Crystal	Symmetry	Case	Method	Remark	Result
La2Au4Ga3Si	C222, No. 21	Cu-for-Au substitution (CuAu) (site 1 of 3), 1 in 12	PET-OMat-S (machine-learned potential)	-	substitution energy 0.64 eV
VPd8	I4/mmm, No. 139	-	r2SCAN+SOC	-	density of states within about 0.4 eV of the Fermi level 0.996 states/eV per atom
Mg5La2Y	C2/m, No. 12	Zr-for-Y substitution (ZrY), 1 in 4	DFT-HSE06	-	substitution energy 0.87 eV
V8Zn	I4/mmm	neutral B interstitial, 27-atom cell	DFT-r2SCAN	-	largest shift of a host atom 0.439 Å
Hf4SeS	P-6m2	Ti substituting for Hf (3-fold site), 1 in 16	MS1	-	substitution energy 0.18 eV
Ba2Ca2SbBiS	I4mm, No. 107	-	DFT-PBEsol	-	electron effective mass 0.16 m_e
bixbyite In2O3	Ia-3	Sr substituting for In (site 2 of 2), 1 in 16	SevenNet-0 (machine-learned potential)	-	substitution energy -1.47 eV
WCoPt	Imm2, No. 44	(110) surface plane, 10.9 Å film	mBEEF	-	work function 5.28 eV
Co4NiCu	R3, No. 146	-	BLYP	-	density of states within about 0.4 eV of the Fermi level 1.096 states/eV per atom; spin polarisation near the Fermi level -67.40 %; largest spin moment on one atom 1.625 μB
chalcopyrite silver gallium diselenide	-	Ru-for-Ga substitution (RuGa), 1 in 10	PET-OMat-S (machine-learned potential)	-	substitution energy 2.67 eV
Cs2TlSb	Imm2, No. 44	(010) surface plane, 9.4 Å film	DFT-PBEsol	-	electron affinity 2.09 eV
Ba2La2Co4O11	Pmmm, No. 47	neutral Co vacancy (VCo) (6-fold site), 38-atom cell	HSEsol	-	net spin moment of the cell 15 μB; largest spin moment on one atom 2.512 μB
AuPO4	C2/c	Se substituting for O (site 2 of 2), 4.17% Se	DFT-r2SCAN	-	calculated gap between filled and empty levels 1.424 eV
chromium metal	Pm-3n, No. 223	-	r2SCAN+SOC	-	density of states within about 0.4 eV of the Fermi level 0.704 states/eV per atom
Ni3Sb	I4/mmm, No. 139	neutral Ni vacancy (VNi) (site 2 of 3), 32-atom cell	DFT-HSE06	-	density of states within about 0.4 eV of the Fermi level 0.377 states/eV per atom
NbRuP	Pnma	(001) surface, 10.7 Å film	DFT-HSE06	-	density of states within about 0.2 eV of the Fermi level 0.351 states/eV per atom
Hf2Ti4In3	C2/m, No. 12	(100) surface plane, 13.8 Å film	r2SCAN+D3(BJ)	-	work function 3.87 eV
cubic trizirconium tetranitride	-	Li-for-Zr substitution (LiZr), 1 in 12	WC	doubtful	net spin moment of the cell 0.259 μB; largest spin moment on one atom 0.043 μB
Pt2In3	-	(0001)-oriented film, about 11 Å thick	DFT (LDA)	-	density of states within about 0.2 eV of the Fermi level 0.346 states/eV per atom
Ba2CaBiO6	R-3, No. 148	(11-20) surface plane, 6.1 Å film	DFT-r2SCAN	-	density of states within about 0.2 eV of the Fermi level 1.202 states/eV per atom
Ta2NbMo3	P4/mmm, No. 123	neutral Ta vacancy (VTa), 24-atom cell	DFT-PBEsol	-	density of states within about 0.4 eV of the Fermi level 0.835 states/eV per atom
TaNbMoP3	Cm	neutral P vacancy (next to 3 Mo, 2 Nb and 1 Ta), 36-atom cell	DFT-PBEsol	-	density of states within about 0.4 eV of the Fermi level 0.424 states/eV per atom
CsK3Au2Sb2	Pm, No. 6	neutral Au-on-K antisite (AuK) (site 3 of 3), 32-atom cell, from the pure elements	DFT-PBEsol	-	formation energy 0.70 eV
TiTaZnC	R3m, No. 160	-	GAM	-	density of states within about 0.2 eV of the Fermi level 0.609 states/eV per atom; mean Fermi velocity 3.266 10⁵ m/s
pentaniobium trisilicide	P63/mcm, No. 193	-	DFT-HSE06	-	density of states within about 0.4 eV of the Fermi level 0.503 states/eV per atom
MgMo2Si2	P4/mbm, No. 127	(100) surface plane, 9.9 Å film	HSEsol	-	work function 4.24 eV
WMo3S6Te2	P-6m2, No. 187	-	r2SCANh	-	calculated gap between filled and empty levels 0.153 eV
Ti2NbZn	I4/mmm	(100) surface, 5.9 Å film	TM	-	density of states within about 0.2 eV of the Fermi level 1.329 states/eV per atom
LiSc2TaO6	R3, No. 146	neutral O vacancy (VO) (4-fold site), 70-atom cell, from the pure elements	r2SCAN+D3(BJ)-ATM	-	formation energy 6.66 eV
Au6Sn2Bi	C2/c, No. 15	-	DFT-PBEsol	-	formation energy -0.04 eV/atom
Ni4CuAuAl10	C2, No. 5	-	DFT-PBEsol	-	formation energy -0.30 eV/atom
BeZnTe2	I-42d	(110) surface, 6.2 Å film	DFT-HSE06	-	calculated smallest direct gap 2.498 eV